Simulation summary

ωB97M-V//ωB97X-D3(BJ) run on gaseous GaH(OMe), name: hydrido(methoxo)gallium finished: Ga 4p share of the extra electron's orbital in the relaxed anion = 45 %, Ga 4s share of the extra electron's orbital in the relaxed anion = 28 %, H 1s share of the extra electron's orbital in the relaxed anion = 20 %, root-mean-square radius of the extra electron's orbital in the relaxed anion = 2.0 Å
ωB97M-V//ωB97X-D3(BJ) run on gaseous Ga(NCO), name: (isocyanato)gallium finished: Ga 4p share of the extra electron's orbital in the relaxed anion = 96 %, root-mean-square radius of the extra electron's orbital in the relaxed anion = 2.7 Å
ωB97M-V//ωB97X-D3(BJ) run on gaseous GaH2Me, name: dihydrido(methyl)gallium finished: Ga 4p share of the extra electron's orbital in the relaxed anion = 74 %, Ga 4s share of the extra electron's orbital in the relaxed anion = 11 %, H 1s share of the extra electron's orbital in the relaxed anion = 7 %, share of the extra electron's orbital in the relaxed anion that lies outside the free atoms' occupied shells = 5 %, root-mean-square radius of the extra electron's orbital in the relaxed anion = 2.2 Å
ωB97M-V//ωB97X-D3(BJ) run on gaseous GaHBr, name: bromohydridogallium finished: Ga 4p share of the extra electron's orbital in the relaxed anion = 36 %, Ga 4s share of the extra electron's orbital in the relaxed anion = 28 %, H 1s share of the extra electron's orbital in the relaxed anion = 20 %, Br 4p share of the extra electron's orbital in the relaxed anion = 13 %, root-mean-square radius of the extra electron's orbital in the relaxed anion = 2.1 Å